Calculated properties

Crystal & Space group & Case & Theory & Remark & Result \\
\hline
O abstraction from HCHO* forming CH₂* and O* on Mo(110) functionalized with 2.3 acac per nm² & - & 1.75 nm² cell, acac: acetylacetonate & harmonic transition-state theory on optB88-vdW//rev-vdW-DF2 & the same calculation in rev-vdW-DF2 missed its lab check on clean surfaces' barriers; the layer has a lower arrangement that the search missed; any barrier to entering the layer is left out & log10 of the reactive sticking probability at 300 °C, assuming no blocking by the layer 0.0 \\
4H-SiC & - & substitutional P impurity at the Si site adjacent to a substitutional Cl impurity at the C site, 4H polytype, charge +2, on the C site with 4 Si at 1.89 Å and the Si site with 4 C at 1.89 to 1.90 Å, atom: P with 3 C at 1.80 to 1.81 Å and 2 Si at 2.42 to 2.44 Å, part of the defect & r²SCAN ΔSCF & such values missed their lab check, which had only other elements & P 2p XPS chemical shift vs. P on the Si site (q = +1) -1.61 eV; initial-state term of ΔEB(P 2p) (reference: P on the Si site, defect charge +1) -1.34 eV; final-state contribution to the P 2p core-level shift relative to P on the Si site in charge state +1 -0.27 eV \\
wurtzite AlN & P63mc & Ir on Al's site, net spin 1 μB at charge -3 and 0 μB at charge -4 & HISS & an unsure charge correction & ΔQ in the one-dimensional configuration coordinate diagram (-3/-4) 2.69 amu^½ Å; maximum atomic displacement between charge states -3 and -4 0.22 angstrom \\
SiF₄ adsorbate on the Si-terminated (011) surface of IrSi (axis setting b < a < c) precovered with 10.2 F atoms per nm² & - & 1.57 nm² surface supercell & rev-vdW-DF2 & the surface itself rearranges; the layer rearranges into a lower form than its reference; the layer has a lower arrangement that the search missed; the search may have missed a lower arrangement of the layer; may include a further rebuilding of the surface & maximum F-Si bond length within the adsorbate 1.58 angstrom \\
Sc-doped antipolar orthorhombic Pbca HfO₂ with 12.5% Sc on the cation sites and 3.12% charge-compensating O vacancies on the O sites & - & Hf₂₈Sc₄O₆₂ SQS supercell, one configuration, matched to the polar phase's (001) plane at 0% biaxial strain, own lowest-energy orientation & DFT-PBEsol & not checked against measurements & smallest of the three pseudocubic lattice parameters 5.027 angstrom; median of the three pseudocubic lattice parameters 5.054 angstrom; largest pseudocubic lattice parameter 5.202 angstrom \\
amorphous In-Ga-Zn-O (In:Ga:Zn = 1:3:6) & - & O atom (neighbours Zn at 1.95 Å (which has 4 O), Zn at 1.96 Å (4 O), Zn at 2.01 Å (4 O), Zn at 2.11 Å (4 O); 2.0 Å from the defect) at an O vacancy (charge +2; the missing O was bonded to 1 Ga and 3 Zn; nearest metals Zn at 2.0 Å, Zn at 2.1 Å, Zn at 2.1 Å, Ga at 2.5 Å and Zn at 3.2 Å) & DFT-r2SCAN & not checked against measurements; a learned potential made the glass; without the cell's charged background, about 0.2 eV higher per unit of positive charge; with the core hole its sign may differ & O 1s binding energy shift without final-state effects, relative to the O average in the defect-free film 0.45 eV; O 1s binding energy shift without final-state effects, relative to the same atom in the absence of the defect 1.05 eV \\
Cl_i defect in amorphous In-Ga-Zn oxide, cation ratio In:Ga:Zn = 4:1:1 & - & avg. over sites & DD-PBE0 & a learned potential made the glass; not checked against measurements; a lower hop is often missed; one hop doesn't show how mobile it is & lowest Em for one Cl hop, q = -1 1.65 eV \\
ZrSSe (S-Zr-Se upward) on PtSe₂, AbC AcB stacked heterobilayer & - & stacking written from the bottom layer up, anion sites capitalized, lattice mismatch fully accommodated by strain & DFT (LDA) & not checked against measurements & valence-band maximum (VBM) vs. vacuum above the slab -5.752 eV; energy of the conduction band bottom with the top-side vacuum level set to zero -5.492 eV \\
gaseous CH2FCN & - & name: fluoroacetonitrile & G0W0@ωB97X-D3(BJ)//ωB97X-D3(BJ) & not checked against measurements & IE of occupied level 9, numbered from the top with degenerate levels merged 25.4 eV; IE of occupied level 10, numbered from the top with degenerate levels merged 29.0 eV; IE of occupied level 11, numbered from the top with degenerate levels merged 38.6 eV \\
Ag & Fm3̄m & vacancy-assisted diffusion of substitutional Mg on Ag sites, path: the lowest for long-range travel & DFT-r2SCAN & the same calculation in PBEsol missed its lab check & lowest principal component of the activation elastic dipole tensor, transition state minus the orientation average of the ground state (positive if the crystal expands) 0.0 eV; intermediate principal value of the saddle-point elastic dipole tensor relative to the orientation-averaged ground state (positive = expansive) 0.7 eV; largest principal value of the saddle-point elastic dipole tensor relative to the orientationally averaged ground-state dipole tensor (positive for lattice expansion) 5.6 eV \\
amorphous oxide of In and Ga in the atomic ratio 3:1 & - & O atom (bonded to 3 In at 2.08 to 2.26 Å), non-defective cell, melt-quench realization 8 & HSE06 on r²SCAN geometries & such values missed their lab check; a learned potential made the glass & ¹⁷O C_Q 4.70 MHz \\
cubic Y₂O₃ & - & O vacancy defect adjacent to a substitutional Al impurity at the Y site, charge 0, C1 symmetry, atom: the defect's Al, with 3 O as neighbours & DFT-r2SCAN & - & largest principal self-force constant with all other atoms frozen 15.6 eV/Å²; second-largest eigenvalue of the single-atom Hessian (all other atoms frozen) 14.3 eV/Å²; on-site force constant along the softest direction (all other atoms fixed) 8.54 eV/Å² \\
SiCl4 adsorbed on Si-terminated MnP-type RhSi(011) (axes b < a < c) precovered with 3.8 CH2CHCH2 per nm² & - & 1.58 nm² surface supercell & RPBE//rev-vdW-DF2 & the same calculation in rev-vdW-DF2 missed its lab check on clean surfaces; the layer rearranges into a lower form than its reference & ΔE_ads (negative for stable adsorption) 0.20 eV; ΔE_ads relative to the clean surface (positive = weaker adsorption) -0.08 eV \\
gas-phase ligand exchange Cu(P(CH3)3)(acac) + Al(CH3)3 → Cu(P(CH3)3)(CH3) + Al(acac)(CH3)2 & - & acac: acetylacetonate & ωB97X-D3(BJ) & - & ΔS‡ (298 K, 1 bar, singlet path, vs. separated reactants) -211.7 J/(mol K); ΔZPVE from the separated reactants to the singlet TS 8.5 kJ/mol \\
a 6-atom Mn cluster on β-Si3N4(10-10) with 4.5 NH2 and 4.5 NH per nm² & - & lowest form found, unreacted with the surface & rev-vdW-DF2 & the same calculation in r2SCAN+rVV10 missed its lab check; its magnetic state differs between methods & Eb/n relative to isolated adatoms (positive = attractive) 1.37 eV; adatom detachment energy (one atom, final state an isolated adatom) 2.67 eV; Eb/n relative to isolated gas-phase atoms (positive = bound) 1.98 eV; fragmentation energy into adsorbed clusters of 3 and 3 atoms 3.88 eV \\
θ-TaN(0001), with a full layer of NH in the places of the next N & - & Mo atom (in ClMoO2; bonded to 2 O and Cl, and to N of the surface) of the adsorbed product of the step N-H* + MoO2Cl2 → N-MoO2Cl* + HCl, surface coverage 1.12 nm⁻² & r²SCAN ΔSCF on r²SCAN+rVV10 geometries & its lab check passed, but had no case like this; an idealized termination; the program warned about the relaxation's electronic state; the slab is probably too thin, so it may be 0.4 eV off; its calibration, in a metal, may not carry over; the product may have lower forms; less sure for a transition metal in a compound & EB(Mo 3d5/2) (EF = 0, calibrated to one experimental line) 230.32 eV \\
the aqueous cleavage of the Si-N bond of Si(NH2)F2-NHSiH3 (a cluster model of silicon nitride) by OH⁻ with N(CH3)4⁺ & - & 3 further explicit waters, etchant at 1 mol/L, its parts already together, associative path & ωB97M-V/C-PCM//B3LYP-D4 & this method missed its lab check; the change with temperature is unreliable; ωB97M-V's Si-N barriers are far below those from measured etch rates & per-bond log10 TST rate (rate in s⁻¹) for 1 M preassociated etchant at T = 80 °C 2.3 \\
amorphous oxide of In and Ga in the atomic ratio 2:1 & - & In atom (with a share of the trapped electrons; neighbours O at 2.20, 2.20, 2.26, 2.27 and 2.42 Å; nearest metal In at 2.84 Å; 3.72 Å from the defect) at interstitial H (charge -1; as a hydroxyl; nearest metals In at 2.5 Å, In at 2.6 Å, In at 2.7 Å, Ga at 2.8 Å and Ga at 3.1 Å) & HSE06 ΔSCF on r²SCAN geometries & not checked against measurements; a learned potential made the glass; metals trap two of the electrons, and in HSE06 such forms are almost never as stable as charge +1; includes a lasting rearrangement of the glass; without the cell's charged background, about 0.2 eV higher per unit of positive charge & ΔBE(In 3d) relative to the In mean in the defect-free film -0.22 eV \\
amorphous oxide of In and Zn in the atomic ratio 1:2 & - & Zn atom (bonded to 4 O at 1.93 to 2.00 Å), non-defective cell, melt-quench realization 6 & DFT-r2SCAN & such values missed their lab check; a learned potential made the glass & ⁶⁷Zn NMR quadrupolar coupling parameter C_Q -4.8 MHz; ηQ 0.23 \\
Si–N bond-breaking step in the wet etching of SiCN (modeled by the Si(CH₃)(NH₂)₂-NHSiH₃ cluster) by aqueous HF with HCl & - & 3 extra explicit H2O, [preassociated etchant] = 1 M, associative mechanism & r²SCAN-D4/SMD//B3LYP-D4 & this method missed its lab check & G(reactant complex) − G(separated reactants) at 25 °C -38.2 kJ/mol; free energy of the Si–F bond-forming transition state TS1 relative to the isolated reactants at 25 °C -21.3 kJ/mol; free energy of intermediate 1 (adduct) at 25 °C with respect to the separated reactants -99.4 kJ/mol; G(INT2, adduct) − G(separated reactants) at 25 °C -53.2 kJ/mol; ΔG(separated reactants → adduct IM3) at 25 °C -80.5 kJ/mol; relative free energy of the product complex (PC) at 25 °C, with the sum of the isolated reactants set to zero -141.8 kJ/mol \\
H-terminated Si(111) (one H per surface Si atom) & - & etch step (*Si)Si(OH)3 + H(g) → *Si• + SiH(OH)3(g) (H• breaking the last Si-Si back bond), 1.15 nm² supercell & r²SCAN+rVV10 & its k-points omit Γ, so the gap may be too wide & pre-reaction highest occupied energy level of the slab with respect to vacuum -5.01 eV; vacuum-referenced lowest unoccupied eigenvalue of the slab prior to the step -3.58 eV; highest occupied energy level of the slab relative to vacuum after the reaction step and removal of any gaseous product -5.06 eV; lowest unoccupied energy level of the slab relative to vacuum after the reaction step and removal of any gaseous product -3.95 eV \\
gas-phase reaction SiH₂Cl₂ + CH₃SH → SiH₂ClSCH₃ + HCl & - & - & ωB97M-V//ωB97X-D3(BJ) & - & Eckart-barrier tunneling enhancement factor at the highest saddle point at 100 °C 1.2; Eckart-barrier tunneling enhancement factor at the highest saddle point at 200 °C 1.1; Eckart-barrier tunneling enhancement factor at the highest saddle point at 300 °C 1.1; Eckart-barrier tunneling enhancement factor at the highest saddle point at 400 °C 1 \\
fluorine diffusing along a symmetric Σ3 (111)[11̄0] tilt boundary in FCC aluminum & - & - & DFT-PBEsol & the same calculation in r2SCAN missed its lab check & energy penalty for substitutional occupancy by F relative to its most stable state there 0.00 eV; energy of the F–vacancy complex on Al sites above the most stable F configuration there 0.16 eV; energy of interstitial F above the most favourable F configuration there 0.19 eV \\
HfZrO₄ & Cmmm & substitutional Ag impurity at the Zr site & DD-RSH-CAM & less sure for a partly filled d or f shell & (2-/-) charge transition level above the VBM 2.26 eV; (2-/-) charge transition level below the CBM 4.26 eV; (3-/2-) charge transition level above the VBM 3.17 eV; (3-/2-) charge transition level below the CBM 3.35 eV \\